Within transition-state theory on ωB97M-V//r2SCAN+rVV10, the reaction [C2H3O2]* + Ru(dmbd)(CO)3 → [C2H3O2]Ru(dmbd)(CO)2* + CO (Ru(dmbd)(CO)3 = tricarbonyl(2,3-dimethylbutadiene)ruthenium) at a full inhibitor layer of acetic acid (bound by AcOH + OH* → C2H3O2* + H2O; 3.4 per nm²) on amorphous SiO2 with 4.1 OH per nm² (1.45 nm² cell, gas at 10 Pa) (remark: not checked against measurements; an unconfirmed saddle; one patch of a glass that a learned potential made; the slab has a lower form; with estimated vibrations) is found to have an Arrhenius Ea of the reaction from the adsorbed state at 250 °C of 1.67 eV, a log10(k/s⁻¹) from the adsorbed state at 250 °C of -1.9, a log10(k_rev/s⁻¹) at 250 °C of 7.2 and a log10 of the reactive sticking coefficient at 250 °C of -13.3. Within transition-state theory on r2SCAN+rVV10, the reaction N-H* + SnCl4 → N-SnCl3* + HCl on amorphous Si3N4 with 4.3 NH2 and 4.3 NH per nm² (1.16 nm² cell, gas at 10 Pa) (remark: this method missed its lab check on sticking probabilities; its edge-sharing tetrahedra may be unusually reactive; one patch of a glass that a learned potential made; the saddle may be that of another motion; the slab has a lower form) is found to have an Arrhenius Ea of the reaction from the adsorbed state at 250 °C of 0.67 eV, a base-10 logarithm of the Arrhenius A factor for reaction from the adsorbed precursor state in s⁻¹ at 250 °C of 13.5, a log10(k/s⁻¹) from the adsorbed state at 250 °C of 7.0, a log10(k_rev/s⁻¹) at 250 °C of 12.7 and a log10 of the reactive sticking coefficient at 250 °C of 0.0. The reaction [C2H5O]* + Mo(CO)6 → [C2H5O]Mo(CO)5* + CO at a full inhibitor layer of ethanol (bound by EtOH + OH* → C2H5O* + H2O; 5.4 per nm²) on amorphous Al2O3 surface bearing 7.2 OH groups per nm² (10 Pa gas pressure, 1.11 nm² cell) was studied in transition-state theory on r2SCAN+rVV10 (remark: not checked against measurements; one patch of a glass that a learned potential made; the slab has a lower form; with estimated vibrations), where its Arrhenius Ea of the reaction from the adsorbed state at 250 °C equals 1.75 eV, its base-10 logarithm of the Arrhenius A factor for reaction from the adsorbed precursor state in s⁻¹ at 250 °C equals 12.3, its log10(k/s⁻¹) from the adsorbed state at 250 °C equals -4.6, its log10(k_rev/s⁻¹) at 250 °C equals 12.2 and its log10 of the reactive sticking coefficient at 250 °C equals -16.5.